[r²SCAN ΔSCF on r²SCAN+rVV10 geometries] pristine CoSi2(111) terminated by a complete Si–Co–Si triple layer, surface Co atom (bonded to 7 Si, and to P of the adsorbate; 2.0 Å below the adsorbate-free surface's top heavy atom) beside reacted PCl3 (split into P (on Co and Si), 2 × Cl (on Si) and Cl (on Co and Si)), coverage 0.91 per nm² (remark: its lab check passed, but had no case like this; its calibration, in a metal, may not carry over; other products may be lower): Co 2p3/2 binding energy (referenced to the Fermi level, calibrated to one measured line) = 778.50 eV
[harmonic transition-state theory on r²SCAN+rVV10//rev-vdW-DF2] the reaction HCOOH* → CHOH* + O* on Mo(110) precovered with 2.3 (EtCp) per nm², 1.75 nm² cell (remark: the same calculation in rev-vdW-DF2 missed its lab check on clean surfaces' barriers; any barrier to entering the layer is left out): decadic logarithm of the reactive sticking coefficient at 300 °C in the absence of blocking by the layer = 0.0
[RPBE//rev-vdW-DF2] the reaction CH3CH2CH3* → CH3CH2CH2* + H* on Si-terminated ZrSi2(021) (axes c < a < b) (remark: the barrier may be too low, as DFT didn't follow the whole path; the reactant is unbound in this method, so this means little): activation barrier relative to the adsorbed reactant = 1.55 eV
[r²SCAN on HSE06 geometries] 4H-SiC, S–vacancy complex (S_{C}–V_{C}), 4H polytype, charge +1, spin 1/2, on the hexagonal site of C and the quasi-cubic site of C, about Cs symmetry, nucleus: C with 4 Si at 1.85 to 1.89 Å, 1.89 Å from the atom with the most spin, mean of 2 alike: atomic spin population (Voronoi partitioning) = 0.017 electrons
[HSE06] alpha-Ge, Al–Sb complex (Al_{Ge}–Sb_{Ge}), in its lowest form at each charge: ΔEf (q = 0) at a hydrostatic volume change ΔV/V0 = -1.5% = 91 meV, ΔEf (q = 0) at a hydrostatic volume change ΔV/V0 = +1.5% = -88 meV, formation energy relative to the unstrained crystal at -2% biaxial strain in the (001) plane, most stable orientation, defect charge 0 = 156 meV, formation energy relative to the unstrained crystal at +2% biaxial strain in the (001) plane, most stable orientation, defect charge 0 = -155 meV, change in defect formation energy at -1% strain under uniaxial stress along [110] for charge state 0, most favorable orientation = 36 meV, change in defect formation energy at +1% strain under uniaxial stress along [110] for charge state 0, most favorable orientation = -40 meV
[PBEsol on HSE06 geometries] baddeleyite (ZrO2), La–Ti complex (La_{Zr}–Ti_{Zr}), charge 0, spin 1/2, about C1 symmetry, nucleus: O with 1 O at 2.16 Å and 3 Zr at 2.16 to 2.20 Å, with the most spin (remark: a lower, rearranged state exists): isotropic part of the ¹⁷O hyperfine tensor = -40.7 MHz, ¹⁷O anisotropic HFCC A_aniso (A∥ = A_iso + 2A_aniso) = -81.4 MHz, oxygen-17 quadrupole coupling constant (QCC) = -7.21 MHz, atomic spin population (Voronoi partitioning) = 0.519 electrons
[ωB97M-V//ωB97X-D3(BJ)] the gas-phase dissociation TeMe(OSiMe3)⁻ → TeMe + OSiMe3⁻ (remark: not checked against measurements): 0 K dissociation energy = 0.68 eV
[HSE06 on r²SCAN+rVV10 geometries] monolayer CuYP2S6 in the CuInP2S6 structure, relaxed from a polar start, dipole pointing up (remark: not checked against measurements; another form is lower than the polar one): theoretical VBM–CBM gap = 3.16 eV
[rev-vdW-DF2] lone Zn adatom on otherwise adsorbate-free α-Al2O3(0001) (remark: the same calculation in r2SCAN+rVV10 missed its lab check on barriers): Ea for hopping along the fast-diffusion direction = 0.119 eV
[DD-RSH-CAM] wurtzite ZnO (space group P63mc), B on O's site (remark: an unsure finite-size correction; the host's gap may be too wide): (+5/+3) level relative to the valence band maximum = 1.70 eV, (+5/+3) level's depth below the conduction band minimum = 2.24 eV
[harmonic transition-state theory on RPBE//rev-vdW-DF2] reaction Ru(hfac)2(CO)2* → Ru(hfac)2(CO)* + CO* on Ru(0001) precovered with 5.0 O per nm², 1.59 nm² cell, hfac: hexafluoroacetylacetonate (remark: may be too fast, as any rise to the separated fragments isn't counted; the reactant is unbound in this method, so this means little): log10 of the forward rate constant in s⁻¹ at 200 °C = 11.0, log10 of the forward rate constant in s⁻¹ at 300 °C = 11.3, log10 of the forward rate constant in s⁻¹ at 400 °C = 11.6
[RPBE//r²SCAN+rVV10] H-passivated Si(001)-2×1, neutral Sb atom on Si's site, 2.36 nm² cell (remark: r2SCAN+rVV10 missed its lab check; a state is metallic, and so sensitive to the k-mesh): segregation energy from the ninth atomic layer to the top atomic layer (negative if favourable) = 0.30 eV, segregation energy from the ninth atomic layer to the second atomic layer, negative if favorable = -0.06 eV, third-layer between-row segregation energy relative to the ninth layer, negative if favourable = -0.10 eV, energy to move the atom from the ninth to the third atomic layer below a dimer row, negative if favourable = 0.08 eV, segregation energy, ninth to fourth atomic layer between the dimer rows, negative values favorable = -0.09 eV, E_seg from layer 9 to layer 4 under a dimer row, negative if favourable = 0.12 eV